{"formula": "Ca2MnZrO6", "sg": "P21/c", "xc": "r²SCAN+U", "net spin moment [μ_B/atom]": 0.0}
{"formula": "La4Fe3Al16", "sg": "P4/mmm", "xc": "DFT (r2SCAN)", "net spin moment [μ_B/atom]": 0.0}
{"formula": "YbU(BO3)2", "sg": "R-3", "xc": "r²SCAN+U", "net spin moment [μ_B/atom]": 0.2}
{"formula": "Sc5Ge3", "sg": "I4/mcm", "xc": "DFT (r2SCAN)", "net spin moment [μ_B/atom]": 0.1}
{"formula": "Ba2MnPdO6", "sg": "R-3m", "xc": "r²SCAN+U", "net spin moment [μ_B/atom]": 0.0}
{"formula": "TlMnSnBr5", "sg": "C2/c", "xc": "r²SCAN+U+rVV10", "net spin moment [μ_B/atom]": 0.0}
{"formula": "KCoRhCl6", "sg": "C2", "xc": "r²SCAN+U+rVV10", "net spin moment [μ_B/atom]": 0.3}
{"formula": "Cu2AuBr4", "sg": "P-42m", "xc": "r²SCAN+rVV10", "net spin moment [μ_B/atom]": 0.0}
{"formula": "LiAc2RuO6", "sg": "P21/c", "xc": "DFT (r2SCAN)", "net spin moment [μ_B/atom]": 0.0}
{"formula": "NaLi2NpBr6", "sg": "R3", "xc": "r²SCAN+rVV10", "net spin moment [μ_B/atom]": 0.0}
{"formula": "Fe2CrTi3(PO4)6", "sg": "P1", "xc": "r²SCAN+U", "net spin moment [μ_B/atom]": 0.1}
{"formula": "Y4Fe4In", "sg": "C2/m", "xc": "DFT (r2SCAN)", "net spin moment [μ_B/atom]": 0.0}
{"formula": "YMnPdSi2", "sg": "I-4m2", "xc": "DFT (r2SCAN)", "net spin moment [μ_B/atom]": 0.0}
{"formula": "Ni9Pt2Sb", "sg": "P4/mmm", "xc": "DFT (r2SCAN)", "net spin moment [μ_B/atom]": 0.5}
{"formula": "SrPt2O6", "sg": "P-31m", "xc": "DFT (r2SCAN)", "net spin moment [μ_B/atom]": 0.0}
{"formula": "RbTlNpTe3", "sg": "P21/m", "xc": "r²SCAN+rVV10", "net spin moment [μ_B/atom]": 0.0}
{"formula": "CsAg2IrCl8", "sg": "P-1", "xc": "r²SCAN+rVV10", "net spin moment [μ_B/atom]": 0.2}
{"formula": "ordered YNi2Ga1.5Al0.5", "sg": "P-4m2", "xc": "DFT (r2SCAN)", "net spin moment [μ_B/atom]": 0.0}
{"formula": "Ba2CdIrO6", "sg": "Fm-3m", "xc": "DFT (r2SCAN)", "net spin moment [μ_B/atom]": 0.0}
{"formula": "RbTlCuBr6", "sg": "P1", "xc": "r²SCAN+U+rVV10", "net spin moment [μ_B/atom]": 0.0}
{"formula": "Rb2AgPuBr6", "sg": "P21/c", "xc": "r²SCAN+U", "net spin moment [μ_B/atom]": 0.5}
{"formula": "Co3TeO8", "sg": "C2/c", "xc": "r²SCAN+U+rVV10", "net spin moment [μ_B/atom]": 0.1}
{"formula": "V5Mn4Ru", "sg": "P4/mmm", "xc": "DFT (r2SCAN)", "net spin moment [μ_B/atom]": 0.0}
{"formula": "Sr4Fe6O13", "sg": "Iba2", "xc": "r²SCAN+U", "net spin moment [μ_B/atom]": 0.0}